First-principles data

DFT (r2SCAN) run on Y4Pd3Cu (Pmm2, no. 25), neutral point defect V(Y) (next to 2 Cu and 5 Pd), supercell of 32 atoms finished: mean outward shift of the defect site's first shell of neighbours = 0.018 Å, largest shift of a host atom = 0.100 Å
DFT (r2SCAN) run on Cs4Rb2SbBi (P-6m2, no. 187), neutral point defect V(Rb) (9-fold site), supercell of 32 atoms finished: mean outward shift of the defect site's first shell of neighbours = -0.220 Å, largest shift of a host atom = 0.415 Å
DFT (PBEsol) run on TaPd3 (Pmmn, no. 59), (100) surface, film thickness 4.5 Å finished: work function = 5.17 eV
r²SCAN+rVV10 run on Cs3RbSc4S8 (R3m, no. 160) finished: energy of mixing from CsScS2 and RbScS2 in the R3m structure = 4.036 meV/atom
DFT (r2SCAN) run on Cd3Zn3Se5Te (P3m1, no. 156), point defect Au(Zn) (site 2 of 3), 1/12 substitution finished: lattice constant a = 4.213 Å, lattice constant c = 20.95 Å, mean distance from the doped site to its 4 nearest neighbours = 2.611 Å, change in volume per atom = 0.406 %
rVV10 run on HfZr2S2Te3Se (Cm) finished: density of states within about 0.4 eV of the Fermi level = 0.237 states/eV per atom, shear modulus (Hill average) = 18.00 GPa, Young's modulus (Hill average) = 44.23 GPa, Poisson's ratio (Hill average) = 0.229
LAK run on Cu2SiSeTe2 (Cmc21) finished: theoretical smallest direct gap = 0.777 eV
r²SCAN+D3(BJ) run on MoIr6Ga (P4/mmm, no. 123) finished: energy of formation = -0.30 eV/atom
HISS run on BaAg3Te3 (R-3), neutral Ba vacancy, 28-atom cell finished: density of states within about 0.4 eV of the Fermi level = 0.641 states/eV per atom
OFR2 run on HfAu2Zn (Fm-3m, no. 225), (110) surface, film thickness 9.2 Å finished: work function = 4.50 eV
r²SCAN+D3(BJ)-ATM run on TaW6Al (P4/mmm), Zn substituting for Al, 1 in 4 finished: substitution energy = 1.06 eV
hybrid DFT (HSE06) run on Cu2Al3 (P-3m1, no. 164), point defect Be(Al) (6-fold site), 1/18 substitution finished: density of states within about 0.4 eV of the Fermi level = 0.216 states/eV per atom
mBEEF run on HfZr3S6Se2 (Cm) finished: theoretical widest gap near the Fermi level = 0.914 eV, theoretical gap between filled and empty levels = 0.914 eV
r²SCANh run on SnPtS4 (P-3m1, no. 164), neutral point defect Sn(i), supercell of 36 atoms (remark: doubtful) finished: net spin moment of the cell = 0.499 μB, largest spin moment on one atom = 0.024 μB
MS0 run on V4W4Sn (Imm2, no. 44) (remark: doubtful: it includes the strain energy of another functional's geometry) finished: energy of formation = -0.01 eV/atom
DFT (r2SCAN) run on SnGe2As4 (P-42m, no. 111), point defect In(Ge), 1/8 substitution finished: lattice constant a = 5.570 Å, lattice constant c = 5.709 Å, mean distance from the doped site to its 4 nearest neighbours = 2.661 Å, change in volume per atom = 1.194 %
hybrid DFT (HSE06) run on GaGe2Sb (I-42d) (remark: doubtful) finished: theoretical band gap = 0.30 eV
DFT (LDA) run on TiV2MoO10 (P4), neutral O vacancy (next to 1 Mo), 28-atom cell finished: theoretical widest gap near the Fermi level = 0.673 eV, theoretical gap between filled and empty levels = 0.000 eV
hybrid DFT (HSE06) run on ScCo4Sn2Ge4 (I-42m), (001) surface, 4.1 Å film finished: theoretical band gap = 0.00 eV
DFT (PBEsol) run on Cd4Se3S (Amm2, no. 38) finished: mean distance from S to its 4 nearest neighbours = 2.552 Å
hybrid DFT (HSE06) run on FeCr2Se4 (C2/m) (remark: doubtful: the run may have ended in a false, metastable or unconverged electronic or spin state) finished: theoretical band gap = 0.00 eV
hybrid DFT (HSE06) run on Sc6GeSe2S3 (C2/m, no. 12), (010) surface, film thickness 11.2 Å finished: theoretical band gap = 0.00 eV
DFT (r2SCAN) run on CuZrF6 (C2/m), (001) surface, 12.4 Å film finished: ionization energy = 8.01 eV
MACE-MPA-0 (machine-learned potential) run on BaPb7Si4O16 (Pm) finished: volume = 16.5 Å³/atom
HSEsol run on Cu2NiO3 (Pmmn, no. 59), (010) surface, film thickness 4.7 Å (remark: not the ground state; doubtful) finished: largest spin moment on one atom = 1.476 μB
HSE12 run on HfNiP (Pnma) finished: density of states within about 0.4 eV of the Fermi level = 0.298 states/eV per atom
DFT (r2SCAN) run on Y2ScInN4 (R3m, no. 160), point defect Ti(In), 1/4 substitution finished: lattice constant a = 3.348 Å, lattice constant c = 32.45 Å, mean distance from the doped site to its 6 nearest neighbours = 2.215 Å, change in volume per atom = -1.651 %
HSEsol run on BaZnAlSi2 (I-4m2, no. 119), (100) surface, film thickness 6.7 Å (remark: doubtful: it includes the strain energy of another functional's geometry) finished: surface energy = 0.82 J/m2
DFT (LDA) run on PdNi2Si2 (P4/mbm, no. 127) finished: density of states within about 0.4 eV of the Fermi level = 0.187 states/eV per atom
hybrid DFT (HSE06) run on Sn3O4 (P21/c, no. 14), point defect Pt(Sn) (6-fold site), 1/12 substitution (remark: doubtful: it includes the strain energy of another functional's geometry) finished: substitution energy = 3.69 eV
DFT (r2SCAN) run on Rh2Zn4GeSi (P-6m2), (11-20) surface, 10.2 Å film (remark: doubtful: the cells may differ in a second way, such as a distortion that only some of them made, so their differences needn't come from the stated change) finished: density of states within about 0.2 eV of the Fermi level = 0.319 states/eV per atom
DFT (r2SCAN) run on MgY2MnB (P4/mmm) finished: net moment = 0.43 μB/atom